LAK on r2SCAN geometries gives a Ga atom (bonded to 5 O; to 6 O without the defect; 2.45 Å from the defect) at an O vacancy holding one H (charge -1; as H on metal; the missing O was bonded to 1 In, 2 Ga and 1 Zn; nearest metals Zn at 1.8 Å, Ga at 2.2 Å, Ga at 2.4 Å, In at 2.5 Å and Ga at 2.9 Å) in InGaZnO4 in the amorphous phase (remark: such values missed their lab check; a learned potential made the glass; it may ionize in a larger cell; metals trap two of the electrons, and in HSE06 such forms are almost never as stable as charge +1; includes a lasting rearrangement of the glass) a ⁷¹Ga quadrupole coupling constant (C_Q) of 28.0 MHz. r2SCAN with semicore states predicts that a Ga atom (bonded to 4 O at 1.80 to 1.89 Å) in amorphous In-Ga-Zn oxide (In:Ga:Zn = 2:1:1) (defect-free, quenched sample 5) (remark: such values missed their lab check; a learned potential made the glass) has a ⁷¹Ga quadrupole coupling constant (C_Q) of -11.6 MHz. LAK on r2SCAN geometries predicts that a Ga atom (bonded to 4 O; 2.67 Å from the defect) at interstitial H (charge +1; as a hydroxyl; nearest metals Ga at 2.3 Å, In at 2.5 Å, Ga at 2.7 Å, Ga at 2.8 Å and In at 3.1 Å) in amorphous oxide of In and Ga in the atomic ratio 1:2 (remark: such values missed their lab check; a learned potential made the glass) has a ⁷¹Ga quadrupole coupling constant (C_Q) of 6.1 MHz. r²SCAN gives a Ga atom (bonded to 5 O; to 4 O without the defect; 3.95 Å from the defect) at an O vacancy (charge 0; the missing O was bonded to 3 Ga; nearest metals Ga at 1.5 Å, Ga at 1.7 Å, Ga at 2.2 Å, Ga at 3.3 Å and Ga at 3.5 Å) in amorphous Ga2O3 (remark: such values missed their lab check; a learned potential made the glass) a ⁷¹Ga quadrupole coupling constant (C_Q) of 10.8 MHz and an electric field gradient asymmetry parameter of 0.19. HSE06 on r2SCAN geometries predicts that a Ga atom (bonded to 5 O at 1.86 to 2.08 Å) in amorphous In-Ga-Zn oxide (In:Ga:Zn = 1:3:2) (defect-free, quenched sample 5) (remark: such values missed their lab check; a learned potential made the glass) has a ⁷¹Ga quadrupole coupling constant (C_Q) of 12.3 MHz. HSE06 on r2SCAN geometries predicts that a Ga atom (bonded to 4 O; 2.89 Å from the defect) at interstitial H (charge +1; as a hydroxyl; nearest metals Ga at 2.3 Å, Zn at 2.4 Å, Ga at 2.5 Å, Zn at 2.7 Å and Ga at 2.9 Å) in amorphous In-Ga-Zn-O (In:Ga:Zn = 1:2:1) (remark: such values missed their lab check; a learned potential made the glass) has a ⁷¹Ga quadrupole coupling constant (C_Q) of 32.7 MHz. r²SCAN gives a Ga atom (bonded to 4 O; 3.35 Å from the defect) at an O vacancy (charge +2; the missing O was bonded to 2 In and 1 Ga; nearest metals In at 2.0 Å, In at 2.4 Å, Ga at 2.6 Å, Ga at 3.0 Å and Ga at 3.4 Å) in amorphous In-Ga-Zn-O (In:Ga:Zn = 3:2:1) (remark: such values missed their lab check; a learned potential made the glass) a ⁷¹Ga quadrupole coupling constant (C_Q) of -11.3 MHz and an electric field gradient asymmetry parameter of 0.49. r2SCAN with semicore states predicts that a Ga atom (bonded to 4 O at 1.84 to 1.88 Å) in amorphous In-Ga-Zn oxide (In:Ga:Zn = 2:3:1) (defect-free, quenched sample 2) (remark: such values missed their lab check; a learned potential made the glass) has a ⁷¹Ga quadrupole coupling constant (C_Q) of 14.1 MHz.